Simulation summary

Within PBEsol + non-self-consistent spin-orbit coupling on rescaled r²SCAN geometries, RuSi (Pm-3m) (remark: not checked against measurements) is found to have a bulk Sharvin conductance per unit area in the [1-10] direction at room temperature of 0.431 ×10¹⁵ S/m².
An In atom (bonded to 6 O; 3.23 Å from the defect) at interstitial H (charge -1; as H on metal; nearest metals Zn at 1.6 Å, Zn at 1.7 Å, In at 3.2 Å, In at 3.2 Å and Ga at 3.3 Å) in InGaZnO<sub>4</sub> in the amorphous phase was studied in LAK on r²SCAN geometries (remark: such values missed their lab check, which had only other elements; a learned potential made the glass; usually not the lowest form at this charge), where its ¹¹⁵In C_Q equals 319 MHz.
Within transition-state theory on optB88-vdW//r²SCAN+rVV10, the reaction Mo(cht)(CO)3 → Mo(cht)(CO)2* + CO* (Mo(cht)(CO)3 = tricarbonyl(cycloheptatriene)molybdenum) at a full inhibitor layer of bis(dimethylamino)dimethylsilane (bound by SiMe2(NMe2)2 → SiC4H12N* + C2H6N*; 1.3 per nm²) on clean tungsten (110) surface (surface cell area 1.48 nm², p = 10 Pa) (remark: not checked against measurements; a spectator ligand has slipped on or left its metal; from a constrained structure, not a true saddle; the inhibitors move aside, over an unknown barrier; the rate leaves out the wait in a deeper state, so may be far too fast; the top may be a constrained point on the way into the layer; with estimated vibrations) is found to have a log10(net TOF / s⁻¹) at 150 °C, without competing reactions of -19.6, a log10(net TOF / s⁻¹) at 250 °C, without competing reactions of -16.8 and a log10(net TOF / s⁻¹) at 350 °C, without competing reactions of -14.8.
SiH_ads → H_ads + Si_ads on the (111) surface of copper was studied in r²SCAN+rVV10//rev-vdW-DF2 (remark: not checked against measurements), where its surface reaction energy ΔE, each adsorbate in its own cell equals 0.19 eV.
Within r²SCAN+rVV10, the reaction Mg(OCH3)2* + 2 H* (on O) → Mg vacancy holding 2 H + Mg(OCH3)2(g) at a top Mg atom (originally bonded to 5 O) on adsorbate-free MgO(100) (1.41 nm² surface cell) (remark: not checked against measurements; a state may be metastable) is found to have a desorption energy of the etching product of 3.94 eV.
Within PBE0-D3(BJ)/SMD//B3LYP-D4 with no outer waters, the aqueous equilibrium [Sc(H2O)7]³⁺ + H3SiO4⁻ ⇌ [Sc(H3SiO4)(H2O)5]²⁺ + 2 H2O (ligand, in any protonation state: silicate) (remark: the same calculation in ωB97M-V/SMD missed its lab check; the method's mean absolute error on like measurements is 8.8 log units) is found to have a log10 of the complex formation constant at 25 °C of 21.5.
A Ga atom (bonded to 4 O; 2.97 Å from the defect) at interstitial H (charge -1; as H on metal; nearest metals Zn at 1.6 Å, Zn at 1.7 Å, Zn at 2.9 Å, In at 2.9 Å and Ga at 3.0 Å) in amorphous multicomponent oxide with In, Ga and Zn cations in a mole ratio of 5:1:3 was studied in LAK on r²SCAN geometries (remark: such values missed their lab check; a learned potential made the glass; usually not the lowest form at this charge), where its ⁷¹Ga quadrupolar coupling constant C_Q equals 15.5 MHz.
Within CCSD(T)//ωB97X-D3(BJ), the dissociation of SiH<sub>3</sub>(NC<sub>4</sub>H<sub>8</sub>) into SiH<sub>2</sub>(NC<sub>4</sub>H<sub>8</sub>) and H in the gas phase (ligand: pyrrolidino) (remark: not checked against measurements) is found to have a bond strength (BDE, 0 K) of 3.79 eV.